Computed values

* extra Au atom in organosilicate glass (SiCOH) whose bridges are one-quarter CH2, +3 charge state, Fermi level at the middle of the gap, averaged over supercells using the most stable site in each: HSE06 on r2SCAN geometries (remark: not checked against measurements; the glass is a bond-switching model) E_sol (ref. free Au atom) 6.32 eV
* zinc-blende ZnS [F-43m], Al on Zn's site next to a vacancy of S, in its lowest form at each charge: hybrid DFT (HSE06) (remark: the pair may not be bound; not checked against measurements) trap level E_t − E_v (+/-) 2.58 eV, pressure dependence of the (+1/-1) level above E_V, d(E_T − E_V)/dP -35 meV/GPa, d[E_C − ε(+1/-1)]/dP 98 meV/GPa
* NH3 adsorbed on Ru(0001) precovered with 2.9 PF3 per nm², 1.02 nm² cell: r2SCAN+rVV10//rev-vdW-DF2 (remark: the same calculation in rev-vdW-DF2 missed its lab check on clean surfaces) E_ads (negative if bound) -1.47 eV, E_ads − E_ads(clean surface), positive if weaker -0.16 eV
* Sn-doped antipolar orthorhombic Pbca HfO2 with 6.25% of the cation sites occupied by Sn, polar-phase (111) in-plane lattice, ε_∥ = 0%, this phase in its lowest-energy epitaxial orientation, single quasirandom Hf30Sn2O64 supercell: HSE06 on r2SCAN+rVV10 geometries (remark: not checked against measurements) highest occupied level relative to that of the polar Pca2_1 film, aligned at the anions -0.11 eV, anion-aligned conduction band edge, with the polar Pca21 film's conduction band edge as zero -0.07 eV
* initially bare m-WO3(001) after adsorption of 5.5 HCl/nm², removal of one surface atom as H2O(g), surface unit cell of 1.08 nm²: HSE06//r2SCAN+rVV10 (remark: not checked against measurements; an upper bound) ΔE_rem (minimum over sites found, any ligands supplied by the surface) 0.81 eV
* fluorinated m-HfO2(-111) slab with F coverage of 18.3 nm⁻², recoil ejection of HfF from the surface, outward-normal kick to the whole HfF group incl. shared ligands, 4 Hf-O, 3 Hf-F and 1 F-Hf bonds to the surface, Hf 2.72 Å below the highest atom, 1.31 nm² cell, 0 K, one trajectory, 22.25 eV recoil, departing fragment = kicked atoms plus ligands that stayed on them, minus any that broke away: r2SCAN molecular dynamics (remark: may be off, as the trajectory didn't conserve energy well) M_frag (atomic spheres) at 247.39 fs 0.00 μB, M_frag (atomic spheres) at 285.38 fs 0.00 μB, M_frag (atomic spheres) at 327 fs 0.00 μB, M_frag (atomic spheres) at 367.49 fs 0.00 μB
* Ca- and Ta-codoped o-Hf0.5Zr0.5O2 (Pca2₁), Ca at 3.12% and Ta at 6.25% of the cation sublattice, stress-free, Zr15Hf14Ta2CaO64 SQS supercell, one configuration: DFT (PBEsol) ε_r^S (static, mean) 24.7, static dielectric constant along the long a axis at fixed strain 21.8, clamped static relative permittivity along b 27.4, static dielectric constant along the polar c axis at fixed strain 24.9
* reaction Ti(N(CH3)2)2(NH)Cl2* + H* → Ti(N(CH3)2)2(NH)Cl* + HCl* on N/Ti-terminated TiN(100): rev-vdW-DF2 (remark: this method missed its lab check; the path's real top is probably higher; only an estimate, as no saddle converged; a reactant or product has no intact minimum) activation barrier with respect to the separately adsorbed reactants 2.04 eV